## AlPN2, sheet
DFT (r2SCAN) results
electron affinity: 4.20 eV